Simulation summary

## HCl adsorption on NH2- and H-covered Si(100)-2×1, one NH2 and one H per dimer, all NH2 on the same side of the row, coverage 0.85 per nm², intact
HSE06-D3//r2SCAN+rVV10 results
remark: not checked against measurements; at best metastable, as a reacted form is lower in r2SCAN+rVV10
adsorption energy (negative if bound): -0.28 eV

## dicobalt hexacarbonyl tert-butylacetylene adsorbed on α-quartz SiO2(0001) with 9.7 geminal silanols per nm², coverage 0.70 per nm², intact
r2SCAN+rVV10 results
remark: this method missed its lab check
adsorption energy (negative if bound): -0.81 eV

## H2 on the 0.5 ML threefold-O (2×1) precovered Mo(110) surface, coverage 0.89 per nm², intact
vdW-DF2 results
remark: not checked against measurements
adsorption energy (negative if bound): -0.07 eV

## MgCp2 adsorbed on fluorinated monoclinic HfO2(-111), with 18.3 F per nm², coverage 0.76 per nm², intact
rev-vdW-DF2//r2SCAN+rVV10 results
remark: not checked against measurements; partly dissociated, with a bond stretched by over 18%; the surface is metastable, as it has a lower form; a bond of the surface opens
adsorption energy (negative if bound): -1.01 eV